Simulation summary

Fm-3m LiCl(100) on P-4m2 Ga2AsP(001) [zincblende (100)]
functional: r2SCAN+rVV10 with HSE06 band edges
E_v(LiCl) - E_v(Ga2AsP): -3.77 eV
E_c(LiCl) - E_c(Ga2AsP): 2.37 eV

P42/mnm MgF2(100) on R-3c Ba3W2O9(11-23), fit 2
functional: r2SCAN+rVV10 with HSE06 band edges
E_v(MgF2) - E_v(Ba3W2O9): -3.06 eV
E_c(MgF2) - E_c(Ba3W2O9): 1.65 eV

P42/mnm MgF2(101) on F-43m CdSe(110), fit 2
functional: r2SCAN+rVV10 with HSE06 band edges
E_v(MgF2) - E_v(CdSe): -4.44 eV
E_c(MgF2) - E_c(CdSe): 3.80 eV

tetragonal MgF2(101) grown on wurtzite-derived Mg2PN3(100)
functional: r2SCAN+rVV10 with HSE06 band edges
E_v(MgF2) - E_v(Mg2PN3): -4.54 eV
E_c(MgF2) - E_c(Mg2PN3): -0.0580 eV

cubic GaSb(110) grown on orthorhombic Rb2PtS2(001)
functional: r2SCAN+rVV10 with HSE06 band edges
E_v(GaSb) - E_v(Rb2PtS2): -0.0932 eV
E_c(GaSb) - E_c(Rb2PtS2): -1.89 eV

Fm-3m NaCl(110) on I41/a SrAu2O4(110)
functional: r2SCAN+rVV10 with HSE06 band edges
E_v(NaCl) - E_v(SrAu2O4): -1.43 eV
E_c(NaCl) - E_c(SrAu2O4): 2.13 eV

P41212 SiO2(101) on P3121 GeO2(10-10), fit 2
functional: r2SCAN+rVV10 with HSE06 band edges
E_v(SiO2) - E_v(GeO2): 0.152 eV
E_c(SiO2) - E_c(GeO2): 2.28 eV

cubic BaF2(110) grown on rhombohedral RbTmS2(10-14)
functional: r2SCAN+rVV10 with HSE06 band edges
remark: 4f levels left out
E_v(BaF2) - E_v(RbTmS2): -5.21 eV
E_c(BaF2) - E_c(RbTmS2): 0.443 eV

tetragonal AgTaF6(001) grown on cubic PbTe(100)
functional: r2SCAN+rVV10 with HSE06 band edges
E_v(AgTaF6) - E_v(PbTe): -2.98 eV
E_c(AgTaF6) - E_c(PbTe): 1.84 eV

rock-salt MgO(100) grown on cubic GaSb(100), fit 2
functional: r2SCAN+rVV10 with HSE06 band edges
E_v(MgO) - E_v(GaSb): -3.81 eV
E_c(MgO) - E_c(GaSb): 2.27 eV

cubic NaBr(100) grown on sulvanite-type Cu3TaTe4(100)
functional: r2SCAN+rVV10 with HSE06 band edges
E_v(NaBr) - E_v(Cu3TaTe4): -2.43 eV
E_c(NaBr) - E_c(Cu3TaTe4): 1.27 eV

zircon-type ZrSiO4(110) grown on cubic SrZrO3(100)
functional: r2SCAN+rVV10 with HSE06 band edges
E_v(ZrSiO4) - E_v(SrZrO3): -1.24 eV
E_c(ZrSiO4) - E_c(SrZrO3): 0.399 eV

cubic IrP3(100) grown on cubic Cu3NbSe4(100)
functional: r2SCAN+rVV10 with HSE06 band edges
E_v(IrP3) - E_v(Cu3NbSe4): 1.23 eV
E_c(IrP3) - E_c(Cu3NbSe4): -0.228 eV

trigonal CaO2H2(0001) grown on rhombohedral NiBr2(0001)
functional: r2SCAN+rVV10 with HSE06 band edges
E_v(CaO2H2) - E_v(NiBr2): 1.03 eV
E_c(CaO2H2) - E_c(NiBr2): 3.89 eV

Fm-3m LiCl(100) on P-3m1 Ag2BaS2(0001)
functional: r2SCAN+rVV10 with HSE06 band edges
E_v(LiCl) - E_v(Ag2BaS2): -2.73 eV
E_c(LiCl) - E_c(Ag2BaS2): 3.17 eV

tetragonal CaHCl(001) grown on tetragonal CuBSe2(101)
functional: r2SCAN+rVV10 with HSE06 band edges
E_v(CaHCl) - E_v(CuBSe2): -2.43 eV
E_c(CaHCl) - E_c(CuBSe2): 0.151 eV

hexagonal ZnO(11-20) grown on tetragonal CuGaS2(101)
functional: r2SCAN+rVV10 with HSE06 band edges
E_v(ZnO) - E_v(CuGaS2): -1.60 eV
E_c(ZnO) - E_c(CuGaS2): -1.27 eV

cubic GaSb(110) grown on orthorhombic SiS2(010)
functional: r2SCAN+rVV10 with HSE06 band edges
E_v(GaSb) - E_v(SiS2): 2.43 eV
E_c(GaSb) - E_c(SiS2): -0.837 eV

cubic LiBr(100) grown on cubic MgSe(100), fit 2
functional: r2SCAN+rVV10 with HSE06 band edges
E_v(LiBr) - E_v(MgSe): -1.65 eV
E_c(LiBr) - E_c(MgSe): 1.94 eV

F-43m ZnS(110) on I4/mmm Ba2ZrS4(001)
functional: r2SCAN+rVV10 with HSE06 band edges
E_v(ZnS) - E_v(Ba2ZrS4): -0.318 eV
E_c(ZnS) - E_c(Ba2ZrS4): 1.72 eV

rhombohedral YOF(0001) grown on rock-salt LiF(100)
functional: r2SCAN+rVV10 with HSE06 band edges
E_v(YOF) - E_v(LiF): 2.58 eV
E_c(YOF) - E_c(LiF): -2.61 eV

tetragonal CuAlS2(110) grown on monoclinic Cu2SiS3(010)
functional: r2SCAN+rVV10 with HSE06 band edges
E_v(CuAlS2) - E_v(Cu2SiS3): -0.701 eV
E_c(CuAlS2) - E_c(Cu2SiS3): -0.0713 eV

trigonal GeO2(10-11) grown on tetragonal Sr4As2O(001)
functional: r2SCAN+rVV10 with HSE06 band edges
E_v(GeO2) - E_v(Sr4As2O): -4.21 eV
E_c(GeO2) - E_c(Sr4As2O): -0.523 eV

Fm-3m SrO(100) on Fm-3m ScN(100)
functional: r2SCAN+rVV10 with HSE06 band edges
E_v(SrO) - E_v(ScN): -1.68 eV
E_c(SrO) - E_c(ScN): 2.17 eV